Simulation summary

ωB97M-V without VV10//ωB97X-D3(BJ) run on gaseous Si(vinyl), name: vinylsilicon finished: dipole moment μ = 0.38 D
binary-encounter-Bethe (BEB) theory on Hartree-Fock orbitals with an ωB97M-V threshold run on gaseous SiEtCl3, name: trichloro(ethyl)silane (remark: not checked against measurements) finished: total EI cross section (12 eV) = 0.0964 Å², total EI cross section (15 eV) = 1.37 Å², total EI cross section (20 eV) = 5.31 Å², total EI cross section (30 eV) = 11.0 Å², total EI cross section (50 eV) = 15.7 Å², total EI cross section (70 eV) = 16.7 Å²